First-principles data

a regular Al-O bond near the interface of Al2O3 on As-terminated In0.5Ga0.5As(001) (1.0 Å into the amorphous Al2O3 from interface 1, the upper As-terminated (001) face of In0.5Ga0.5As against Al2O3, total charge 0, reaction: Al-O + HF → Al-F + H-O) was studied in HISS + transition-state theory with a kT/h prefactor (remark: one path at one site in one model; the bonds that change differ from those named; not checked against measurements), where its base-10 logarithm of the zero-point-corrected forward rate in s⁻¹ at 125 °C equals -0.9, its base-10 logarithm of the zero-point-corrected forward rate in s⁻¹ at 400 °C equals 5.0, its common logarithm of the zero-point-corrected back-reaction rate in s⁻¹ at 125 °C equals 3.5 and its common logarithm of the zero-point-corrected back-reaction rate in s⁻¹ at 400 °C equals 7.6.
Within r²SCAN+rVV10, antipolar Pbca ZrO2 co-doped with 6.25% La and 3.12% Ce on the cation sublattice and charge-compensated by 1.56% vacancies on the O sublattice (stress-free, Zr29La2CeO63 SQS supercell, one configuration) is found to have an effective coordination number of oxygen of 3.3 and an average bond distance of O to its bonded neighbors of 2.156 Å.
the gas-phase dissociation InMe(NCO) → In(NCO) + CH3 was studied in B2GP-PLYP-D3(BJ)//ωB97X-D3(BJ) (remark: not checked against measurements), where its energy required to break the bond at T = 0 K equals 0.54 eV.
solution-phase Si–Br scission by HF (halogen-etched silicon model cluster Si(SiH3)3–Br, water as solvent) (1 further explicit water, etchant at 1 mol/L, associative path) was studied in LC-ωPBE-D3(BJ)/SMD//B3LYP-D4 (remark: this method missed its lab check; the change with temperature is unreliable; rough, as its top isn't a saddle), where its decadic logarithm of the Eyring–Polanyi rate per bond in s⁻¹ at 80 °C with etchant at 1 mol dm⁻³ equals -2.4.
the rutile TiO2 STGB with boundary plane (301) and tilt axis [010] was studied in r2SCAN meta-GGA (remark: not checked against measurements), where its single-crystal cleavage work parallel to the boundary planes equals 2.32 J m-2.
Within RPBE ΔSCF on r²SCAN+rVV10 geometries, a surface Al atom (bonded to 6 Ru and 2 Al, and to F of the adsorbate; 0.1 Å above the adsorbate-free surface's top heavy atom; one of 2 alike) beside reacted XeF2 (split into Xe (on Ru), F (on Al) and F (on Al and Ru)) on clean RuAl(110) slab (surface coverage 1.00 nm⁻²) (remark: its lab check passed, but had no case like this; other products may be lower) is found to have an Al 2p3/2 relative binding energy (substrate line set to zero) of 0.63 eV.
Within r2SCAN meta-GGA, an O atom (neighbours Ga at 1.82 Å (which has 4 O), Ga at 1.87 Å (4 O), Ga at 1.91 Å (3 O); 2.91 Å from the defect) at an O vacancy (charge +1; the missing O was bonded to 4 Ga; nearest metals Ga at 1.9 Å, Ga at 2.1 Å, Ga at 2.4 Å, Ga at 2.4 Å and Ga at 3.2 Å) in amorphous In-Ga-O with In:Ga = 1:5 (remark: a learned potential made the glass; this form is never the stable one in HSE06) is found to have a local s spin magnetization inside the PAW sphere of 0.009 electrons and a p-projected spin density integrated over the atomic PAW sphere of 0.045 electrons.
Within DFT (PBEsol), B1 MgO with 4 substitutional Be on the Mg sublattice per 16-formula-unit supercell (one quasi-random cell, (111) film at +2% biaxial strain, space group P1, pseudocubic axes a ≤ b ≤ c, single domain at 0 K and fixed strain) (remark: the same calculation in r2SCAN+rVV10 missed its lab check; for one orientation of the dopants; r2SCAN+rVV10 misses the rise in permittivity seen in real (Be,Mg)O films) is found to have an average static permittivity ⟨εs⟩ of 10.8, an out-of-plane static κ of 10.2, a static dielectric constant along a of 10.4, a static dielectric constant along b of 10.9 and a total (ionic + electronic) dielectric constant in the c direction of 11.1.